Computed values

DFT-LDA predicts that Sn₃S₂Se₄ (#8) (remark: doubtful: it includes the strain energy of another functional's geometry) has an energy relative to the C2/m order with 56% unlike pairs of 2.715 meV/atom.